## rhombohedral CaMn₃SiGe₃O₁₂ in R-3, in the CaCu₃SiGe₃O₁₂ lattice
PBEsol+DMFT results
largest lasting moment of a d shell in the paramagnet: 4.850 μB
largest instantaneous moment of a d shell: 4.864 μB